## Na3Bi (P-3c1), (10-10) surface, 13.5 Å film
r2SCAN+D4 results
γ_surf: 0.43 J m⁻²

## Al3 As3 Ga2 Sb2 (I-4m2), (1 0 0) face, 6.2 Å thick film
DFT-HSE06 results
γ_surf: 0.69 J m⁻²

## Au2 Ba1 Ge1 Te4 (I222), (0 1 0) face, 7.9 Å thick film
DFT-PBEsol results
γ_surf: 0.20 J m⁻²

## Se3 Ti2 (P21/m), (0 1 0) face, 5.3 Å thick film
DFT-r2SCAN results
γ_surf: 0.70 J m⁻²

## Co1 La1 Sb2 (P4/nmm), (1 0 0) face, 6.5 Å thick film
DFT-PBEsol results
γ_surf: 0.98 J m⁻²

## Cs1 H1 O7 S2 (P-1), (0 1 0) face, 7.6 Å thick film
DFT-PBEsol results
γ_surf: 0.07 J m⁻²

## Hg2Zn3Te5 (Cm), (010) surface, 6.6 Å film
DFT (LDA) results
remark: doubtful: it includes the strain energy of another functional's geometry
γ_surf: 0.35 J m⁻²

## Al1 In1 Se2 (P-1), (0 1 0) face, 20.2 Å thick film
TM results
remark: doubtful: it includes the strain energy of another functional's geometry
γ_surf: 0.23 J m⁻²